[DFT (r2SCAN)] Ag4Ga (I4/m): N(EF) = 0.27 per eV per atom
[r²SCAN+rVV10] CaY2Bi2 (P4/mbm): N(EF) = 0.27 per eV per atom